Calculated properties

formula; space group; system; functional; frequency at which the normalised accumulated lattice thermal conductivity for 100 nm crystallites reaches 50% [1/cm]; frequency at which the normalised accumulated lattice thermal conductivity for 100 nm crystallites reaches 90% [1/cm]
CaLa2PtO6; P21/c; at 300 K; r²SCAN; 61; 157
monoclinic BaCu2F7; C2/c, #15; calculated at 300 K; r²SCAN; 51; 161